Calculated properties

GGA-PBEsol gives YGaAl₂N₄ (P4̄2m, tetragonal) (+1% [001] uniaxial strain) a hole eff. mass (directional harmonic avg.) of 1.504 m_0, a total energy per atom referenced to zero strain of 0.422 meV/atom and a uniaxial normal stress (compression negative) of 1.160 GPa.
GGA-PBEsol predicts that half-Heusler MgCuBi has a density of 7.751 g/cm³, a mean NN distance of 2.744 Å, a cell parameter a of 6.336 Å and a Cu-site bond length averaged over the 8 nearest neighbours of 2.744 Å. As measured, it has a = 6.256 Å (cubic fluorite-like).
r²SCAN+D3(BJ) gives AlB6N7 (Fmm2) a cell parameter a of 6.466 Å, a cell length b of 18.25 Å, a cell parameter along the c axis of 4.447 Å, a density of 2.403 g/cm³, a mean NN distance of 1.461 Å and a distance from aluminum to the closest atom in its first coordination shell of 1.734 Å.
vdW-DF-C09 gives RuOS (Cmmm, orthorhombic) a cell volume per atom of 13.5 A^3/atom.
GFN1-xTB (tight binding) gives Co₃NiSi₄ (R3, rhombohedral) ((0001) in-plane biaxial strain of -3%) a total energy per atom referenced to zero strain of 15.90 meV/atom and an average in-plane stress (tensile positive) of -7.280 GPa.
GGA-PBE gives Sc₂InN₃ (P3̄m1, trigonal) (-1% [0001] uniaxial strain) (remark: doubtful) a hole eff. mass (directional harmonic avg.) of 0.407 m_0.
PBE+D3(BJ) gives Hf₂ZrSe₆ (P3̄m1, trigonal) ((0001) in-plane biaxial strain of -2.4%) a cell parameter a of 3.633 Å, a cell parameter along the c axis of 18.36 Å, a density of 7.295 g/cm³, a mean NN distance of 2.656 Å, a distance from hafnium to the closest atom in its first coordination shell of 2.650 Å and a maximum first-shell bond length around hafnium of 2.650 Å.
r²SCAN gives HfVSiGe (Pmm2, orthorhombic) (10 GPa) an electronic DOS in a window of about ±0.2 eV centered on the Fermi energy of 0.423 states/eV per atom.